DFT results

Mo in the Cu (fcc) Σ27 (115)[1-10] symmetric tilt grain boundary, substituting for Cu, 3.01 solute atoms per nm² / r2SCAN (remark: may depend on the cell's size) / shortest Mo–Mo interatomic distance: 2.53 Å / shortest Mo–Cu interatomic distance: 2.65 Å / q<sub>Bader</sub>(Mo solute): 0.45 e / dilation normal to the GB plane relative to the clean GB: 0.09 Å